r2SCAN+rVV10 gives the ligand transfer O* + PCl3 → O-PCl2* + Cl*, which hands Cl to a top Mg atom (originally bonded to 5 O) on pristine MgO(100) surface (1.41 nm² cell) (remark: the saddle covers only a later part of the step; the saddle may be that of another motion) a Bader charge of the reacting Mg at the TS of 1.75 e, a Bader charge of the reacting O at the TS of -1.66 e, a Bader charge of the reacting P at the TS of 1.82 e and a Bader charge of the reacting Cl at the TS of -0.89 e.